Calculated properties

Calculations on GeSb₂Se₂Te₂ (R3m, #160) with r2SCAN+rVV10 yield a calculated HOMO-LUMO energy gap ΔEHL of 0.141 eV. With DFT (r2SCAN), we obtain for silicon on the arsenic site in Ge₂As₂Te₅ (P-3m1, #164) (with 12.5% silicon) a calculated HOMO-LUMO energy gap ΔEHL of 0.000 eV. Calculations on phosphorus on the selenium site (site 3 of 3) in Zn₂SSe (P3m1, #156) (with 11.1% phosphorus) with LAK yield a calculated HOMO-LUMO energy gap ΔEHL of 0.000 eV. With r2SCAN+D3(BJ), we obtain for carbon on the nitrogen site (next to 2 In, 1 Sc and 3 Y) in Y₂Sc₂InN₅ (C2/m, #12) (on 1 of 15 sublattice sites) a calculated HOMO-LUMO energy gap ΔEHL of 0.086 eV. Calculations on chlorine on the tellurium site in CdHgSeTe (Pmm2, #25) (with 25% chlorine) with DFT (r2SCAN) yield a calculated HOMO-LUMO energy gap ΔEHL of 0.000 eV. Calculations on P substituting for S in a sheet of TiSnSSe3 (1 in 6) with DFT-PBEsol yield a calculated HOMO-LUMO energy gap ΔEHL of 0.000 eV. With DFT-PBE, we obtain for Hg₄ZnTe₅ (Cm, #8) a calculated HOMO-LUMO energy gap ΔEHL of 0.000 eV. With PBEsol+D3(BJ), we obtain for Sn3N4 (I41/amd) a calculated HOMO-LUMO energy gap ΔEHL of 0.161 eV. With PBE+D3(BJ), we obtain for Sb₂Se₂Te (R-3m, #166) a calculated HOMO-LUMO energy gap ΔEHL of 0.135 eV. With DFT-PBE, we obtain for arsenic on the silicon site (site 2 of 5) in SnSi₅ (P3m1, #156) (on 1 of 20 sublattice sites) a calculated HOMO-LUMO energy gap ΔEHL of 0.000 eV. With DFT-PBEsol, we obtain for vanadium on the cadmium site (site 1 of 4) in Cd₄SeTe₃ (R3m, #160) (with 25% vanadium) a calculated HOMO-LUMO energy gap ΔEHL of 0.000 eV. Calculations on In₃GaN₃As (Cm, #8) (ε_biaxial = +1%, strain plane (11-20) in the ordered-cell basis) with DFT (r2SCAN) yield a calculated HOMO-LUMO energy gap ΔEHL of 0.000 eV.